Simulation summary

With optB86b-vdW on r2SCAN geometries, we obtain for Cr on Mo's site in Mo2C (space group Pbcn) a μ(Cr) of 0.23 μB.